| compound | space group | theory | remark | result |
|---|---|---|---|---|
| Ni2AlSi | Fm-3m | r2SCAN | without LO-TO splitting | highest phonon wavenumber at q = 0 (without LO–TO splitting) 343 cm^-1 |
| MgInBr₂Cl | P4/mmm | PBEsol | - | C13 19.43 GPa; C33 71.24 GPa; C44 16.19 GPa; isotropic Poisson ratio (VRH) 0.274; polycrystalline longitudinal elastic wave velocity vl 3.711 km/s; shear sound speed (polycrystalline) 2.070 km/s |
| CdPbS₂ | P4/mmm | r2SCAN+SOC | - | average volume per atom 23 Å³/atom |
| HfSi | P6₃/mmc | r2SCAN+rVV10 | doubtful: it includes the strain energy of another functional's geometry | energy per atom referenced to the Pnma structure 692.8 meV per atom |